| Crystal | Symmetry | Case | Functional | Remark | Result |
|---|---|---|---|---|---|
| rhombohedral hafnium(IV) sulfide (HfS<sub>2</sub>) | R-3m, no. 166 | freestanding sheet, 1L | r²SCAN+rVV10 | - | electron affinity 5.06 eV |
| Mg2ZnN2 | I4/mmm | (100) surface, 7.8 Å film | PBEsol | doubtful | work function 3.86 eV |
| trigonal Cr<sub>2</sub>InCl<sub>6</sub>(11-20) | P-31m, no. 162 | 12.4 Å thick film | HISS | - | net magnetic moment 0.78 μB/atom |
| monoclinic V<sub>6</sub>Cr<sub>5</sub>Al | C2/m, no. 12 | point defect Mn<sub>V</sub> (next to 1 Al, 7 Cr and 6 V), substitution level 1/12 | r²SCAN | - | lattice constant a 7.139 Å; lattice constant b 12.33 Å; lattice constant c 4.113 Å; mean distance from the doped site to its 14 nearest neighbours 2.667 Å; change in volume per atom -0.976 % |
| rhombohedral TaSiC<sub>2</sub> | R3m, no. 160 | point defect V<sub>C</sub><sup>×</sup> (site 6 of 8), 48-atom host supercell, chemical potentials taken from the elemental phases | HSE06 | doubtful: it includes the strain energy of another functional's geometry | formation energy 0.80 eV |
| BeHg4Se3Te2 | Imm2 | - | PET-OMAD-S (machine-learned potential) | - | volume 28.3 Å³/atom |
| cubic AgIn<sub>2</sub> | Fm-3m, no. 225 | - | LDA | doubtful | density of states within about 0.4 eV of the Fermi level 0.344 states/eV per atom |
| Ag3AuSe2 | I4132 | Hg substituting for Au, 1 in 4 | optB86b-vdW | - | theoretical gap between filled and empty levels 0.000 eV |
| orthorhombic RbCa<sub>2</sub>Cl<sub>5</sub>(1 0 0) | Immm, no. 71 | 10.5 Å thick film | PBEsol | - | surface energy 0.31 J/m2 |
| monoclinic Ta<sub>2</sub>Mo | C2/m, no. 12 | point defect Fe<sub>Mo</sub>, substitution level 1/12 | vdW-DF-cx | - | density of states within about 0.4 eV of the Fermi level 0.812 states/eV per atom |
| PtAg2 | P2/m | (001) surface, 12.3 Å film | MS-B86bl | doubtful | work function 4.45 eV |
| TaS2H | R3m | sheet, 1 layer | LDA | - | ionization energy 6.83 eV |
| Cs2KRhCl6 | Fm-3m | (110) surface, 14.9 Å film | PBEsol | - | surface energy 0.20 J/m2 |
| tetragonal SrTiO3 | I4/mcm | Mg substituting for Sr, 1 in 8 | r²SCAN+rVV10 | - | substitution energy 3.17 eV |
| Mg2SeI2 | R-3m | - | rMS-RPBEl | - | hole mass (harmonic mean over directions) 0.650 m_e |
| InGaO<sub>3</sub> II | - | point defect Re<sub>Ga</sub>, dopant: Re, 25% | r²SCAN | doubtful: the moment doesn't fit the electron count, so bands are partly filled on this k-mesh | theoretical gap between filled and empty levels 0.000 eV |
| triclinic ordered In<sub>0.5</sub>Ga<sub>0.5</sub>As<sub>0.5</sub>P<sub>0.5</sub> | P1, no. 1 | - | BEEF-vdW | - | energy of mixing from InGaP2 and InGaAs2 in the Cmmm structure 6.629 meV/atom |
| hexagonal ScAuGa | P-6m2, no. 187 | point defect Si<sub>Ga</sub>, substitution level 1/12 | PBEsol | - | substitution energy -0.15 eV |
| rhombohedral UPt(11-20) | R-3m, no. 166 | 7.1 Å thick film | HSE06 | - | density of states within about 0.2 eV of the Fermi level 0.637 states/eV per atom; spin polarisation near the Fermi level -2.04 %; largest spin moment on one atom 2.230 μB |
| tetragonal MgNi<sub>4</sub>As<sub>2</sub>(0 0 1) | P4<sub>2</sub>/mnm, no. 136 | 5.5 Å thick film | HSE06 | - | density of states within about 0.2 eV of the Fermi level 0.625 states/eV per atom |
| tetragonal La<sub>2</sub>MnPt<sub>4</sub>Si<sub>3</sub> | P-4m2, no. 115 | point defect Co<sub>Mn</sub>, substitution level 1/4 | BEEF-vdW | not the ground state; doubtful: it includes the strain energy of another functional's geometry | substitution energy 0.23 eV |
| trigonal Nb<sub>4</sub>V<sub>2</sub>CN<sub>5</sub> | P3m1, no. 156 | point defect Vac<sub>C</sub><sup>×</sup>, 48-atom supercell | r²SCAN+D3(BJ)-ATM | - | density of states within about 0.4 eV of the Fermi level 0.338 states/eV per atom |
| cubic MgYNiCu(1 1 0) | F-43m, no. 216 | 6.9 Å thick film | r²SCAN | - | mean distance to the nearest neighbour 2.682 Å; distance between the film's outermost nuclei 4.767 Å; shortest distance between two atoms 2.575 Å |
| ZrTaW2C4 | P21/m | - | r²SCAN | - | density of states within about 0.4 eV of the Fermi level 0.237 states/eV per atom |